DFT results

Pt$_3$IrRh$_4$ [C2/m]
functional: r2SCAN
g(E$_F$): 1.37 per eV per atom

SrRuAs2 [P4/nmm]
functional: r2SCAN
g(E$_F$): 0.40 per eV per atom

Y2MgZn16 [R3m]
functional: r2SCAN
g(E$_F$): 0.22 per eV per atom

MoB$_2$ [P6$_3$/mmc]
functional: r2SCAN
g(E$_F$): 0.24 per eV per atom

hcp Pd
functional: r2SCAN
g(E$_F$): 1.37 per eV per atom

Au$_4$La$_3$Si$_2$ [C2/m]
functional: r2SCAN
g(E$_F$): 0.31 per eV per atom

Al$_4$Au$_3$MgBa$_2$ [P-4m2]
functional: r2SCAN
g(E$_F$): 0.57 per eV per atom

In$_2$Ni$_9$Dy [P4/mbm]
functional: r2SCAN
g(E$_F$): 0.77 per eV per atom